Computed values

| Crystal | Symmetry | System | Theory | Formation energy [eV] |
|---|---|---|---|---|
| In4AlAs5 | Cm | neutral As vacancy (site 1 of 5), 30-atom cell, from the pure elements | PET-OMat-S (machine-learned potential) | 3.10 |